First-principles data

r2SCAN gives CsKH2O2 [P1] a low-frequency dielectric constant of 8.4.
PET-OMat-S (machine-learned potential) gives TaW2Mo5 [I4/mmm] a formation enthalpy of -0.07 eV per atom.
BEEF-vdW gives In4AuSb5 [I-4] a density of states within about 0.2 eV of the Fermi energy of 0.523 states/eV per atom.
PET-OMAD-S (machine-learned potential) gives GaAl2As3 [I-4m2] ((110)-plane biaxial strain: -1.2%) an elastic strain energy of 2.127 meV atom⁻¹ and a mean biaxial stress (tension positive) of -1.238 GPa.
r2SCAN predicts that HfPdGe [Pnma] has a G_VRH of 84.00 GPa, a Hill Young's modulus E_H of 216.5 GPa, a maximum zone-centre vibrational frequency of the computational cell of 248.6 cm-1, a polycrystalline Poisson's ratio ν (Hill average) of 0.289, a longitudinal acoustic velocity (polycrystalline average) of 4.886 km s⁻¹ and a polycrystalline shear wave velocity of 2.663 km s⁻¹.
AM05 predicts that CsNa2Sb [Fm-3m] has a lowest q = 0 optical phonon frequency ν_opt (minus sign if imaginary) of 59.41 cm-1.
r2SCAN+D3(BJ)-ATM+SOC gives Rh3P3I5F [P31m] a formation enthalpy of -0.66 eV per atom.
HSE06 gives YTiInGa [F-43m] (remark: not the ground state) a calculated band gap of 0.00 eV.
r2SCAN+D3(BJ) predicts that TiPt2S3Se3 [Cm] (-0.75% biaxial strain in the (001) plane) has an elastic strain energy of 1.212 meV atom⁻¹ and a mean biaxial stress (tension positive) of -1.281 GPa.
r2SCANh gives zirconium germanate [Cmmm] ((001)-plane biaxial strain: +1.5%) a calculated band gap of 2.85 eV.
r2SCAN predicts that In3As2Sb [P63mc] (remark: metallic, and in good metals electrons carry most of the heat; the lattice part leaves out scattering by electrons, so may be too high) has a lowest q = 0 optical phonon frequency ν_opt (minus sign if imaginary) of 24.62 cm-1, a Tr(κ_L)/3 at 300 K of 11.53 W/m·K, a κ_L (⊥ c, 300 K) of 12.54 W/m·K, a lattice thermal conductivity parallel to c (300 K) of 9.505 W/m·K and a mean κ_lat of the monoisotopic crystal at T = 300 K of 11.56 W/m·K.
r2SCAN gives zinc blende titanium nitride a calculated band gap of 0.00 eV. Experimentally, TiN (phase not stated) has a band gap of 0 eV (metallic, no gap).
SevenNet-l3i5 (machine-learned potential) gives Mn3HgTe4 [Pm] (remark: not the ground state) a lowest q = 0 optical phonon frequency ν_opt (minus sign if imaginary) of 23.04 cm-1.
HSE06 predicts that InSc2AlSb4 [R3m] (using the InGa2AlSb4 cell parameters) has a calculated lowest direct band-gap energy E_dir of 1.603 eV.
BEEF-vdW predicts that SnGeSe4 [C2/m] ((100)-plane biaxial strain: +0.75%) has a calculated band gap of 0.19 eV.
PET-OMAD-S (machine-learned potential) gives CsRb2KH4 [P4/mmm] a formation enthalpy of -0.18 eV per atom.